Formula & Space group & expt. & Theory & Result \\
\hline
Sc$_2$HfAs$_2$ & P4/mbm & - & DFT (r2SCAN) & C$_{11}$ 208 GPa; C$_{12}$ 61.7 GPa; C$_{13}$ 58.7 GPa; C$_{33}$ 177 GPa; C$_{44}$ 65.9 GPa; C$_{66}$ 81.6 GPa \\
Hf$_2$Mn$_3$Ru & P6$_3$/mmc & - & DFT (r2SCAN) & atomic volume 15.6 Å³ per atom \\
Ba$_2$TiTaS$_6$ & R-3m & - & DFT (r2SCAN) & atomic volume 23.3 Å³ per atom \\
C$_{20}$H$_{14}$O$_2$ & P-1 & - & r2SCAN+rVV10 & number of electrons in occupied 2p states per C atom 2.8; occupied C 2p band centre relative to the VBM -5.08 eV; number of electrons in occupied 1s states per H atom 0.7; occupied H 1s band centre relative to the VBM -6.20 eV; number of electrons in occupied 2p states per O atom 4.7; occupied O 2p band centre relative to the VBM -4.87 eV \\
Cs$_6$Ag$_2$Br$_3$Cl & C2/m & - & r2SCAN+rVV10 & number of electrons in occupied 5p states per Cs atom 6.0; occupied Cs 5p band centre relative to the VBM -8.71 eV; number of electrons in occupied 4d states per Ag atom 10; occupied Ag 4d band centre relative to the VBM -2.90 eV; number of electrons in occupied 4p states per Br atom 5.8; occupied Br 4p band centre relative to the VBM -2.71 eV \\
Co$_2$TeO$_6$ & P4$_2$/mnm & - & r2SCAN+U & minimum Co–O interatomic distance 1.89 Å; minimum Te–O interatomic distance 1.92 Å \\
SrLaPdGe$_2$ & C2/m & - & DFT (r2SCAN) & optical dielectric constant (real part, 633 nm) 3.1; Im(ε) at 633 nm 15 \\
Ta$_2$PtS$_7$ & C2/m & - & r2SCAN+rVV10 & N(E$_F$) including spin-orbit coupling 0.09 per eV per atom; E$_{coh}$ with spin-orbit coupling 5.13 eV per atom \\
MgMnSbO$_6$ & P-31c & - & r2SCAN+U & net magnetic moment μ 0.22 μ_B/atom \\
Hf3ZnAl3 & C2/m & - & DFT (r2SCAN) & minimum Zn–Al interatomic distance 2.50 Å; shortest Al–Al bond length 2.58 Å; minimum Hf–Zn interatomic distance 2.81 Å; minimum Hf–Al interatomic distance 2.83 Å \\
AgScO2 & P63/mmc & - & DFT (r2SCAN) & bulk modulus B$_0$ 137 GPa \\
Tl3UCl6 (thallium uranium chloride) & P21/c, monoclinic & - & r2SCAN+U & absolute difference between majority- and minority-spin VBM energies 2.61 eV; conduction band edge splitting ΔE$_c$ between spin channels 0.08 eV \\
Ag$_3$ZnAl$_2$ & Imma & - & DFT (r2SCAN) & free-carrier plasma frequency 6.79 eV; root-mean-square Fermi velocity 10.1 ×10⁵ m/s; product of resistivity and mean free path 12.2 ×10⁻¹⁶ Ω m²; minimum unscreened plasma frequency 6.18 eV; ω$_p$,max 7.25 eV; resistivity–mean free path product along the best axis 11.0 ×10⁻¹⁶ Ω m² \\
La$_3$Co$_2$Ge$_3$ & Cmcm & - & DFT (r2SCAN) & mean Bader charge on lanthanum atoms 1.34 e; mean Bader charge on cobalt atoms -0.31 e; mean Bader charge on germanium atoms -1.13 e \\
Ba6Bi3O2 & I4/mmm & - & r2SCAN+rVV10 & 400–700 nm absorption cross section per volume of a sphere in water in the small-particle limit 7.8 μm²/μm³; 700–1350 nm absorption cross section per volume of a sphere in water in the small-particle limit 4.0 μm²/μm³ \\
Rb$_3$Mn$_2$Cl$_7$ & I4/mmm & - & r2SCAN+U+rVV10 & B/G 2.27; longitudinal wave speed c$_L$ 3.86 km s⁻¹; transverse acoustic velocity 2.03 km s⁻¹; v$_m$ 2.27 km s⁻¹; θ$_D$ 224 K; minimum lattice thermal conductivity κ$_{min}$ 0.48 W/(m K) \\
C$_{12}$H$_7$Cl$_4$NO$_2$S & P-1 & - & r2SCAN+rVV10 & electron m* at 7° relative to [1−10] 1.1 m0; electron m* at 7° relative to [110] 3.2 m0; conduction-band effective mass at 2° from the normal to the (001) plane 38 m0 \\
V$_6$MnSi & Pm-3 & - & DFT (r2SCAN) & local magnetic moment on V -0.27 μB; local magnetic moment on Mn 2.24 μB \\
EuMgRuH$_6$ & F-43m & - & r2SCAN+U & average on-site plus induced spin moment μ$_s$ per Eu 7 μB \\
Ba8IrIn2 & C2/m & - & DFT (r2SCAN) & net magnetic moment μ 0.18 μ_B/atom \\
RbV$_2$SbO$_8$ & C2/m & - & DFT (r2SCAN) & mean Rb Bader volume 27.1 Å^3; mean V Bader volume 7.8 Å^3; mean Sb Bader volume 8.7 Å^3; mean O Bader volume 17.4 Å^3 \\
C$_{11}$H$_{11}$BrS$_3$Si & P-1 & - & r2SCAN+rVV10 & number of electrons in occupied 3p states per Si atom 1.9; number of electrons in occupied 2p states per C atom 3.2; number of electrons in occupied 1s states per H atom 0.6; occupied H 1s band centre relative to the VBM -4.90 eV; number of electrons in occupied 3p states per S atom 3.9; occupied S 3p band centre relative to the VBM -4.02 eV \\
Cs2Pb2TeS2 & C2/m & - & r2SCAN+SOC & r2SCAN E$_g$ w/ SOC 0.93 eV \\
2Ha-TaSe$_2$ & - & band gap 0 eV (2H, a metal, no gap) & hybrid DFT (HSE06) & calculated band gap 0.50 eV \\
CaRh$_3$Sb$_2$ & C2/m & - & DFT (r2SCAN) & N(E$_F$) including spin-orbit coupling 0.46 per eV per atom \\
LiYPb$_2$ & P4/mmm & - & DFT (r2SCAN) & absorptive part of the interband relative permittivity at 0.5 eV 90; absorptive part of the interband relative permittivity at 0.75 eV 48; absorptive part of the interband relative permittivity at 1 eV 31; absorptive part of the interband relative permittivity at 1.25 eV 28; absorptive part of the interband relative permittivity at 1.5 eV 20; absorptive part of the interband relative permittivity at 2 eV 13 \\
PbCeBr6 & R-3 & - & r2SCAN+rVV10 & number of electrons in occupied 4p states per Br atom 5.3; occupied Br 4p band centre relative to the VBM -1.43 eV \\
CaCu$_2$Sn$_2$ & C2/m & - & DFT (r2SCAN) & bulk resistivity times mean free path along the axis where the product is largest 20.7 ×10⁻¹⁶ Ω m² \\
SnGe$_4$Te$_5$ & Immm & - & r2SCAN+rVV10 & mean Bader charge on tin atoms 0.68 e; mean Bader charge on germanium atoms 0.43 e; mean Bader charge on tellurium atoms -0.48 e \\
Tl2CaNiF6 & Fm-3m & - & r2SCAN+U & m*$_{DOS}$ (electrons) 1.1 m0; electron effective density of states (Nc) at room temperature 2.9e+19 cm^-3; energy separation to the next conduction band of the same spin 0.70 eV; valence-band hole effective mass 4.9 m0; DOS effective mass m*$_{DOS}$ (holes) 9.9 m0; effective density of states at the valence band edge at room temperature 7.8e+20 cm^-3 \\
PdPt$_2$Cu$_3$ & P4/mmm & - & DFT (r2SCAN) & bulk modulus B$_0$ 200 GPa \\
LaRh6As4 & P-6m2 & - & DFT (r2SCAN) & average interband ε₂ between 800 and 2500 nm 24 \\